DFT results

[transition-state theory on r2SCAN+rVV10] otherwise H-covered Si(001)-2×1, reaction SiH3Cl(g) → SiH3* + Cl* (dissociative adsorption) at neighbouring atoms of two dimers in one row (bare Ge and bare Ge), 2.36 nm² cell (remark: this method missed its lab check on barriers): log10 of the rate constant of crossing the barrier in s⁻¹ (from the adsorbed state, 800 °C) = 11.3, log10 of the rate constant of crossing the barrier in s⁻¹ (from the adsorbed state, 1000 °C) = 11.4
[transition-state theory on HSE06-D3(BJ)//r2SCAN+rVV10] α-cristobalite SiO2(101) with single silanols (one OH per surface Si) at 4.9 per nm², reaction O-Ru(EtCp)* + O3 → O-Ru(EtCpO3)* (oxidant's insertion; following O-H* + Ru(EtCp)(dmpd) → O-Ru(EtCp)* + Hdmpd; the grafted Ru is bonded to one O and one OH of the surface; dmpd = 2,4-dimethylpentadienyl), slab model with a 1.63 nm² lateral cell (remark: not checked against measurements; a spin crossing wasn't calculated; its electronic state is in doubt; one determinant describes ozone poorly; the surface has already gained unpaired spins): log10 of the rate constant of crossing the barrier in s⁻¹ (from the adsorbed state, 100 °C) = 1.4, log10 of the rate constant of crossing the barrier in s⁻¹ (from the adsorbed state, 200 °C) = 3.9, log10 of the rate constant of crossing the barrier in s⁻¹ (from the adsorbed state, 300 °C) = 5.5, log10 of the rate constant of crossing the barrier in s⁻¹ (from the adsorbed state, 400 °C) = 6.7